Calculated properties

Q: What does transition-state theory on r2SCAN+rVV10 with PBEsol's prefactor give for a single Al atom adsorbed on Mo(100) (remark: this method missed its lab check on barriers; the slab's magnetism may be an artefact)?
A: The Γ_hop per path in the easiest direction at 25 °C is 1.5e-11 s⁻¹, the Γ_hop per path in the easiest direction at 100 °C is 8.4e-07 s⁻¹, the Γ_hop per path in the easiest direction at 250 °C is 0.22 s⁻¹ and the Γ_hop per path in the easiest direction at 400 °C is 220 s⁻¹.

Task: estimate the transition-state theory on PBEsol with r2SCAN+rVV10's prefactor result for a single Rh atom adsorbed on Ir(100) (remark: the same calculation in r2SCAN+rVV10 missed its lab check on barriers).
Answer: Γ_hop per path in the easiest direction at 25 °C 1e-06 s⁻¹, Γ_hop per path in the easiest direction at 100 °C 0.0052 s⁻¹, Γ_hop per path in the easiest direction at 250 °C 88 s⁻¹ and Γ_hop per path in the easiest direction at 400 °C 19000 s⁻¹

Q: What does transition-state theory on r2SCAN+rVV10 with RPBE's prefactor give for a single Ru atom adsorbed on Co(0001) (remark: this method missed its lab check on barriers; only a scale, as the barrier is under 3 kT)?
A: The Γ_hop per path in the easiest direction at 25 °C is 1.5e+11 s⁻¹, the Γ_hop per path in the easiest direction at 100 °C is 2.5e+11 s⁻¹, the Γ_hop per path in the easiest direction at 250 °C is 4.5e+11 s⁻¹ and the Γ_hop per path in the easiest direction at 400 °C is 6.3e+11 s⁻¹.

Q: What does transition-state theory on PBEsol give for an isolated Co adatom on Ru(0001) with 25% In in the top layer (remark: not checked against measurements; the added element's arrangement is assumed)?
A: The Γ_hop per path in the easiest direction at 25 °C is 2.5e-07 s⁻¹, the Γ_hop per path in the easiest direction at 100 °C is 0.0018 s⁻¹, the Γ_hop per path in the easiest direction at 250 °C is 44 s⁻¹ and the Γ_hop per path in the easiest direction at 400 °C is 12000 s⁻¹.